| formula | symmetry | method | result |
|---|---|---|---|
| Sc4Ir2Cu | R-3m, No. 166 | DFT-r2SCAN | interband ε2 (0.5 eV) 32; interband ε2 (0.75 eV) 26; interband ε2 (1 eV) 16; interband ε2 (1.25 eV) 20; interband ε2 (1.5 eV) 20; interband ε2 (2 eV) 16 |
| KTlSiTe2S | C2/m, No. 12 | r2SCAN+rVV10 | volume 32.5 Å³ per atom |
| Ti3MnCo2 | P4/mmm, No. 123 | DFT-r2SCAN | volume 13.2 Å³ per atom |
| MgZn4Co6O16 | Cm, No. 8 | r2SCAN+U | formation energy -1.34 eV per atom |
| Mg6GaBi | Amm2, No. 38 | DFT-r2SCAN | field gradient Vzz (Ga) -3.78 ×10²¹ V/m²; field gradient's asymmetry (Ga) 0.48; quadrupole coupling size (Ga) 15.6 MHz; highest NQR line (Ga) 8.10 MHz; field gradient Vzz (Bi) -14.6 ×10²¹ V/m²; field gradient's asymmetry (Bi) 0.59 |
| GdMnFeSi2 | I-4m2, No. 119 | DFT-r2SCAN | nearest neighbours (Fe–Si) 2.41 Å; nearest neighbours (Mn–Si) 2.41 Å; nearest neighbours (Gd–Si) 3.04 Å |
| Li2SrBe4O6 | P4/ncc | DFT-r2SCAN | electrons per atom (filled shells, O 2p) 5.1; band centre from the valence band top (filled shells, O 2p) -2.13 eV |
| double perovskite Sr2InTaO6 | - | DFT-r2SCAN | mean Bader basin volume (Sr) 16.1 Å³; mean Bader basin volume (In) 11.1 Å³; mean Bader basin volume (Ta) 8.8 Å³; mean Bader basin volume (O) 13.7 Å³ |